[r2SCAN+rVV10//rev-vdW-DF2] NO on RuAl(110) with mixed Al/Ru termination, 1.01 nm² cell (remark: not checked against measurements; lies above a mixture of thinner and denser layers in rev-vdW-DF2; the slab's lower magnetic state isn't used): average chemisorption or physisorption energy per adsorbate at 14.8 per nm², negative if bound = -1.81 eV
[r2SCAN on r2SCAN+rVV10 geometries] hydroxylated anatase TiO2(001) at a terminal OH coverage of 4.7 nm⁻², surface Ti atom (bonded to 5 O, and to O of the adsorbate; 1.6 Å below the adsorbate-free surface's top heavy atom) beside intact adsorbed BuOH, coverage 0.78 per nm² (remark: the real surface's full reconstruction is left out): initial-state Bader charge of Ti (no core hole) = 2.34 e, atoms-in-molecules (AIM) charge on Ti with the core vacancy present and its charge counted = 2.14 e
[ωB97M-V//r2SCAN+rVV10] otherwise adsorbate-free GaSb(110) surface, reaction Cl* + H* → HCl(g) (recombinative desorption) at two top atoms that face each other across a trough (Ga-Cl and Sb-H), 1.58 nm² cell (remark: r2SCAN+rVV10 missed its lab check on barriers): E_a = 0.75 eV, E_a,rev (from adsorbed products) = 0.25 eV, overall kinetic barrier for reaction and desorption (largest cumulative climb between any state and a later one) = 0.90 eV
[hybrid DFT (HSE06)] baddeleyite (zirconia), Ir at the Zr position, net spin 1 μB at charge -4 and 0 μB at charge -5 (remark: it has rearranged away from the named sites; one charge is never the lowest (negative U); such energies were too low in their lab check): vertical photoionization energy for electron emission from charge state -5 = 1.96 eV
[DFT (PBEsol)] Rh (rhodium) (space group Fm-3m), randomly placed Sn atoms on Rh sites, 5.8 per 100 lattice sites: shortest Sn–Sn distance = 2.93 Å, minimum interatomic distance r_min for Sn-Rh pairs = 2.61 Å, shortest Rh–Rh distance = 2.60 Å
[hybrid DFT (HSE06)] bixbyite indium oxide (space group Ia-3), Ir at the In position, charge +3, spin 3/2, on the In site with 6 O at a mean 2.18 Å, about S6 symmetry, nucleus: O with 1 Ir at 1.93 Å and 3 In at 2.27 to 2.38 Å, 1.93 Å from the atom with the most spin, mean of 6 alike: p-projected spin magnetization within the atom's PAW sphere = 0.125 electrons
[r2SCAN molecular dynamics] clean (100) surface of MgO, one impact of a neutral 50 eV Ar atom, incident along the normal, aimed at a point 0.1 Å from the highest Mg atom, on a line that passes 0.10 Å from Mg at the top and 0.09 Å from O 2.1 Å below the top, slab at 0 K, depths below the host's highest atom, negative above it (remark: one trajectory, not a mean): depth of the incident particle at 28 fs = -0.76 Å, depth of the incident particle at 69.4 fs = -0.81 Å, depth of the incident particle at 112.9 fs = -2.07 Å, depth of the incident particle at 148.3 fs = -3.40 Å, depth of the incident particle at 165.2 fs = -4.07 Å, depth of the incident particle at 200.7 fs = -5.44 Å
[RPBE//r2SCAN+rVV10] bare bixbyite Y2O3(111), etch step CH3F(g) → CH3 (on 1 O) + F (on 3 Y) (CH3F breaking its C-F bond), 1.94 nm² cell (remark: not checked against measurements): intrinsic activation barrier (referenced to the adsorbed reactants) = 1.49 eV, ΔE‡ measured from the separated reactants = 1.23 eV, E_a (reverse) = 3.47 eV
[DFT (r2SCAN)] Ge in hcp Ru at the symmetric tilt grain boundary with boundary plane (20-21) and rotation axis [1-210], substituting for Ru 1.3 Å from the boundary plane, one solute atom per 0.72 nm² (remark: this method missed its lab check): energy change on moving the solute from a substitutional site in bulk Ru to the segregation site = -0.48 eV
[harmonic transition-state theory on RPBE//rev-vdW-DF2] reaction Ti(N(CH3)2)4* → Ti(CH3NCH2)(N(CH3)2)3* + H* on Si-terminated C54-TiSi2(111) precovered with 5.5 I per nm², 1.82 nm² cell (remark: the barrier may be too high, as the path starts above the reactants' lowest state; any barrier to entering the layer is left out; may be too fast, as any rise to the separated fragments isn't counted): log10(reaction probability per collision from the gas) at 300 °C, site blocking by the layer ignored = -22.7
[transition-state theory with Eckart tunneling on ωB97M-V//ωB97X-D3(BJ) (ωB97X-V for some structures)] metathesis reaction ReCl5 + SiH2I2 → ReCl4I + SiH2ClI in the gas phase (remark: not checked against measurements; strong spin-orbit coupling is left out): log10 rate constant (cm3 molecule-1 s-1, 100 °C, high-P limit) = -22.7, log10 rate constant (cm3 molecule-1 s-1, 200 °C, high-P limit) = -21.1, log10 rate constant (cm3 molecule-1 s-1, 300 °C, high-P limit) = -20.1, log10 rate constant (cm3 molecule-1 s-1, 400 °C, high-P limit) = -19.3
[rev-vdW-DF2] CH3 adsorbed on Al-terminated γ-TiAl(110) precovered with 10.2 CH3 per nm², 1.37 nm² cell (remark: the surface itself rearranges; the layer rearranges into a lower form than its reference; the layer has a lower arrangement that the search missed; may include a further rebuilding of the surface): shortest C–Al bond length between adsorbate and surface = 2.02 Å, r(C–H) within the adsorbate = 1.10 Å
[rev-vdW-DF2] bare Au(111), ordered monolayer of the sulfonic acid C6H6O3S (R-SO3H → RSO3* + ½ H2, R = phenyl), 4.58 molecules per nm², 2 per cell (remark: without the herringbone reconstruction): number of adsorbate–surface bonds averaged over the molecules = 3 per molecule, avg. bond length, adsorbate O to substrate Au = 2.37 Å
[hybrid DFT (HSE06)] wurtzite zinc oxide (space group P63mc), Au at the Zn position, net spin 1 μB at charge 0 and 0 μB at charge -1 (remark: such energies were too low in their lab check): photon energy of vertical emission on electron capture at charge 0, if radiative = 0.09 eV, vertical photoionization energy for electron emission from charge state -1 = 1.76 eV, vertical PL energy, valence band hole captured by the defect at q = -1 = 0.79 eV, vertical photoionization energy for hole emission from charge state 0 = 2.45 eV
[DFT (PBEsol)] Ge at the coincidence interface of Cu(111) with Ti-terminated TiN(111), one solute atom per 0.66 nm², matched at 4:3 surface cells, rotated by 30°, TiN strained by -2.4% and -2.4% (remark: the same calculation in r2SCAN missed its lab check; an idealized interface, with no sites tried inside the TiN; the conductor would break within itself first): effect of solute on work of separation, per solute atom, Rice-Wang (positive = cohesion-enhancing, negative = embrittling), Cu-side fracture surface carrying the solute = -0.22 eV
[hybrid DFT (HSE06)] rhombohedral perovskite lanthanum aluminate, N at the O position (remark: not checked against measurements): zero-phonon line energy E_ZPL for capture of an electron by the defect with charge 0 = 3.53 eV, structural relaxation energy after a defect of charge 0 captures an electron = 1.05 eV, average phonon energy for electron capture in charge state 0 = 63 meV, lower bound to the Huang-Rhys S factor for electron capture at a centre in charge state 0 = 16.7, classical NMP barrier (e⁻ capture, initial charge state 0) = 1.47 eV, photoluminescence peak energy for radiative recombination of a conduction-band electron with the defect in charge state 0 = 2.48 eV
[DFT (r2SCAN)] MoC (molybdenum monocarbide) (space group P-6m2), Cd_i diffusion: QTAIM (Bader) net atomic charge of Cd at the saddle point = 0.10 e, transition-state cadmium magnetic moment = 0 Bohr magnetons, transition-state relaxation volume = 23.5 Å3, closest Cd-C contact in the saddle-point configuration = 2.09 Å, closest Cd-Mo contact in the saddle-point configuration = 2.34 Å
[DFT (r2SCAN)] single Pb impurity in carbon-doped silicon oxide (SiCOH) with 25% CH2 bridging, charge +2, Fermi level at mid-gap, mean over cells' lowest sites (remark: not checked against measurements; the glass is a bond-switching model): incorporation energy with respect to bulk Pb = 3.51 eV, solution energy (atomic Pb reference) = 0.69 eV
[ωB97M-V/C-PCM//B3LYP-D4] hydrolytic Si–O scission aided by H3PO4(aq) in the Si(CH3)2F-OSiH3 cluster representing a low-k SiCOH dielectric, 3 further explicit waters, etchant at 1 mol/L, associative path (remark: this method missed its lab check): ΔG of the reactant complex vs. separated reactants (25 °C) = 34.2 kJ mol⁻¹, free energy of the Si–O bond-forming transition state TS1 relative to the isolated reactants at 25 °C = 68.7 kJ mol⁻¹, Gibbs free energy change for forming the intermediate adduct from the separated reactants at 25 °C = 66.0 kJ mol⁻¹, G(TS2) − ΣG(isolated reactants) for Si–O bond breaking with 2 H transfers at 25 °C = 92.8 kJ mol⁻¹, relative free energy of the product complex (PC) at 25 °C, with the sum of the isolated reactants set to zero = 35.2 kJ mol⁻¹
[rev-vdW-DF2//r2SCAN+rVV10] β-Si3N4(0001) with 6.0 OH per nm² and 6.0 NH per nm², after exchanging 2.0 OH per nm² for Br, reaction OH(surface) + 1/2 Br2(g) → Br(surface) + 1/2 O2(g) + 1/2 H2(g), 1.50 nm² cell (remark: not checked against measurements; the starting surface has a lower form): mean differential reaction energy over the range from zero to this coverage = 2.29 eV
[r2SCAN+rVV10 with HSE06 band edges] 2H-molybdenum diselenide, I at the Se position (remark: this method missed its lab check): max. stable charge state q = 1 e
[PBEsol on r2SCAN geometries] HfC (hafnium carbide) (space group Fm-3m), vacancy-mediated Zr diffusion, on Hf's site, paired with a vacancy of Hf (remark: not checked against measurements): solute–vacancy binding enthalpy at 0 K (positive when the pair is bound) = 0.06 eV
[optB88-vdW//rev-vdW-DF2] the reaction AlH(CH3)2* → Al(CH3)2* + H* on Al-terminated θ-CuAl2(001) precovered with 1.1 iPr-amd per nm², 1.83 nm² cell, iPr-amd: N,N'-diisopropylacetamidinate (remark: the same calculation in rev-vdW-DF2 missed its lab check on clean surfaces' barriers): energy barrier for the surface reaction from the adsorbed initial state = 0.47 eV, reverse E_a relative to isolated adsorbed products = 0.10 eV, transition-state level on the energy profile, with the gas-phase reactant as zero = -1.17 eV
[r2SCAN+rVV10] GeSe2 (amorphous), over 5 cells of 102 atoms (remark: a learned potential made the glass): density = 4.17 g/cm³
[LAK on r2SCAN geometries] amorphous In-Ga-Zn oxide (In:Ga:Zn = 2:3:1), O atom (bonded to 2 Ga and 1 Zn; 3.88 Å from the defect) at interstitial H (charge -1; as a hydroxyl; nearest metals Ga at 2.3 Å, In at 2.7 Å, In at 2.8 Å, In at 3.1 Å and Ga at 3.2 Å) (remark: such values missed their lab check; a learned potential made the glass; it may ionize in a larger cell; metals trap two of the electrons, and in HSE06 such forms are almost never as stable as charge +1): ¹⁷O quadrupolar coupling constant C_Q = 5.02 MHz
[r2SCAN on r2SCAN+rVV10 geometries] clean Pt(111) surface, surface Pt atom (bonded to 9 Pt, and to Br of the adsorbate; level with the adsorbate-free surface's top heavy atom; one of 3 alike) beside reacted HBr (split into Br (on Pt) and H (on Pt)), coverage 0.94 per nm² (remark: other products may be lower): initial-state Bader charge of Pt (no core hole) = 0.00 e, atoms-in-molecules (AIM) charge on Pt with the core vacancy present and its charge counted = 0.06 e
[DFT (PBEsol)] Na-doped wurtzite ZnO with 4.17% cation substitution and compensating O vacancies on 2.08% of O sites, stress-free, one quasi-random Zn46Na2O47 cell, uniform polarization reversal through the layered hexagonal structure (remark: not checked against measurements): barrier height for polarization switching = 98.3 meV per formula unit, energy of the switched state relative to the initial state, with the dopant sites unchanged = 0.8 meV per formula unit, switched charge density along c divided by two (P_s) = 81.4 μC cm⁻²
[DFT (r2SCAN)] a-InGaZnO4, O atom (neighbours Zn at 2.03 Å (which has 4 O), Zn at 2.14 Å (4 O), In at 2.16 Å (5 O), In at 2.18 Å (6 O); 2.6 Å from the defect) at an O vacancy holding one H (charge -1; as H on metal; the missing O was bonded to 3 In and 1 Zn; nearest metals In at 2.1 Å, In at 2.1 Å, In at 2.4 Å, Zn at 2.4 Å and Zn at 3.0 Å) (remark: not checked against measurements; a learned potential made the glass; it may ionize in a larger cell; metals trap two of the electrons, and in HSE06 such forms are almost never as stable as charge +1; without the cell's charged background, about 0.2 eV higher per unit of positive charge; with the core hole its sign may differ): O 1s binding energy shift without final-state effects, relative to the O average in the defect-free film = -0.48 eV, defect-induced initial-state shift in the O 1s binding energy of the same atom = -0.40 eV
[PBEsol on r2SCAN geometries] an extra Mo atom in amorphous Al2SiO5, charge 0, mean over cells (remark: not checked against measurements; a learned potential made the glass; an electronic state is unsure; may be too low, as a lower state was found; a lower path may be missing): overall barrier to travel 10 Å from the most stable position = 2.25 eV
[PBEsol ΔSCF on r2SCAN+rVV10 geometries] AlN(10-10), with one F on each top Al and one H on each top N, surface F atom (bonded to Al, and to Hf of the adsorbate; accepting an H bond from N; level with the adsorbate-free surface's top heavy atom; one of 2 alike) beside intact adsorbed Hf(NMe2)4, coverage 1.08 per nm² (remark: its lab check passed, but had no case like this): F 1s binding energy (referenced to the vacuum level of the adsorbate-free surface, calibrated to one measured line) = 691.76 eV
[DD-RSH-CAM] Ge4SeS3 (space group P-1), Be on Ge's site, an ordered alloy, on the 2i site with 3 S neighbours at a mean 2.44 Å (remark: this charge state isn't settled): nearest-neighbor Be-S distance (charge state 0) = 2.01 Å, off-centre displacement of the Be atom at charge 0 = 0.96 Å, nearest-neighbor Be-S distance (charge state -2) = 2.11 Å, off-centre displacement of the Be atom at charge -2 = 0.45 Å
[RPBE-D3(0) on r2SCAN+rVV10 geometries] one N atom on free-standing monolayer h-BN with a 21.8° tilt grain boundary of pentagons and heptagons containing B–B bonds, the relaxed defect's two sides differ, and one is called the upper (remark: r2SCAN+rVV10 missed the one such barrier measured; bonds of the sheet break open; only between two bound sites, not for getting free; leaving the opening costs more; changing places with one of the sheet's atoms may be far easier; partly strain, at r2SCAN+rVV10's lattice constant): barrier to pass through the sheet from where it lands, from above = 2.95 eV, barrier for passage through the layer for an atom arriving from below, measured from where it lands = 1.74 eV